Simulation summary

When the (11-20) surface of GaBSb2 [R3m] (4.0 Å film) is calculated with PET-OMAD-S (machine-learned potential), the surface energy is 0.49 J/m2.
When ordered Cd0.5Zn0.5Se(010) [Pmc2_1] (7.2 Å thick layer) is calculated with r2SCAN meta-GGA, the surface energy is 0.35 J/m2.
When Hf4N3(11-20) [R3m] (8.0 Å thick layer) is calculated with DFT (PBE), the surface energy is 2.31 J/m2.
We ran WC on CdPbTe2(11-20) [R-3m] (4.4 Å thick layer) (remark: doubtful: it includes the strain energy of another functional's geometry) and found that its surface energy is 0.20 J/m2.